DFT results

- tetragonal Hf2MgTi in P4/mmm: WC lowest zone-center optical phonon frequency (negative if imaginary) 81.28 cm^-1